We ran r2SCAN+U on tetragonal nickel rhodite (remark: elastically unstable) and found that its mass density is 7.06 g/cm³.
We ran r2SCAN meta-GGA on PtNi₃Y₂As₄ (P4̄m2) and found that its mass density is 8.49 g/cm³.
When Zn₆RuMg₂ (C2/m) is calculated with r2SCAN meta-GGA (remark: elastically unstable), the mass density is 6.19 g/cm³.
We ran r2SCAN meta-GGA on CeCu2Ge2 (I4/mmm) and found that its mass density is 7.80 g/cm³.
We ran r2SCAN meta-GGA on RbNbO₅AsCl (P4/nmm) and found that its mass density is 3.53 g/cm³.
We ran r2SCAN meta-GGA on Cu2AuPS4 (I-42m) and found that its mass density is 5.49 g/cm³.
We ran r2SCAN meta-GGA on ScLaSrO₄ (I4mm) and found that its mass density is 5.45 g/cm³.
When AlCu₂LaS₄ (I222) is calculated with r2SCAN meta-GGA, the mass density is 4.44 g/cm³.
We ran r2SCAN+rVV10 on C₃H₈ON₂ (Fdd2) and found that its mass density is 1.24 g/cm³.
We ran r2SCAN meta-GGA on GaIrSr₄ (C2/c) and found that its mass density is 4.99 g/cm³.
When Ir₅Hf₄Y (P4/mmm) is calculated with r2SCAN meta-GGA (remark: elastically unstable), the mass density is 16.2 g/cm³.
We ran r2SCAN meta-GGA on Y2Cu2SnSi (P-6m2) and found that its mass density is 6.15 g/cm³.
When Ba2RhPt3In4 (P-4m2) is calculated with r2SCAN meta-GGA (remark: elastically unstable), the mass density is 9.76 g/cm³.
When AlNi₃O₆ (P3̄m1) is calculated with r2SCAN+U, the mass density is 5.02 g/cm³.
We ran r2SCAN meta-GGA on In₈Sr₃ (Immm) and found that its mass density is 5.80 g/cm³.
We ran r2SCAN meta-GGA on beta-silver orthovanadate and found that its mass density is 6.00 g/cm³.
When Al₂Ir₂Mg (P4/mbm) is calculated with r2SCAN meta-GGA (remark: elastically unstable), the mass density is 10.3 g/cm³.
When TlFrF₂ (C2/m) is calculated with r2SCAN meta-GGA, the mass density is 7.29 g/cm³.
Experiment gives MgWO4 (P2/c) a density of 6841 kg/m³. When magnesium tungstate (I4₁/amd) is calculated with r2SCAN meta-GGA, the mass density is 5.94 g/cm³.
When La4PdGe3 (Pmm2) is calculated with r2SCAN meta-GGA, the mass density is 6.76 g/cm³.
We ran r2SCAN+rVV10 on Ba2RhInN (P4/mmm) (remark: elastically unstable) and found that its mass density is 6.37 g/cm³.
When Ag₂BaSiSeS₃ (Cm) is calculated with r2SCAN meta-GGA, the mass density is 4.84 g/cm³.
We ran r2SCAN+rVV10 on VBa₂S₄ (P2₁/m) and found that its mass density is 3.99 g/cm³.
We ran r2SCAN+rVV10 on H₃O₉NdS₂ (P2₁/c) and found that its mass density is 3.71 g/cm³.
When Ca₂MnB₂O₆ (C2/m) is calculated with r2SCAN+U, the mass density is 3.53 g/cm³.
When Sn2As2Se5 (P-3m1) is calculated with r2SCAN+rVV10, the mass density is 5.88 g/cm³.
When Bi₂CaS₂F₄ (I4/mmm) is calculated with r2SCAN meta-GGA, the mass density is 6.71 g/cm³.
When ScCrO4 (Fddd) is calculated with r2SCAN+U, the mass density is 3.85 g/cm³.
We ran r2SCAN+U on SrLaFeTiO6 (F-43m) and found that its mass density is 5.87 g/cm³.
When Mg2WRh5B2 (P4/mbm) is calculated with r2SCAN meta-GGA, the mass density is 9.71 g/cm³.
When In₂Pd₂Ba (P4/nmm) is calculated with r2SCAN meta-GGA, the mass density is 7.78 g/cm³.
When orthorhombic antiperovskite Ca₃SiO (Pnma) is calculated with r2SCAN meta-GGA, the mass density is 2.63 g/cm³.